First-principles data

HSEsol predicts that CsMg₄P₃ [#38] has an E_form of -0.73 eV/atom.

r2SCAN meta-GGA predicts that Mn₆CoAl₃ [#166] has a cell volume per atom of 13.7 Å³/atom.

r2SCAN meta-GGA gives ErCl₃ [#62] an E_form of -2.57 eV/atom. When ErCl3 (C2/m) is measured, the formation enthalpy is -998.7 kJ/mol (298 K).

r2SCAN+rVV10 gives Na4Cu3Cr6Se12 [P1] a net magnetic moment μ of 0.76 μB per atom.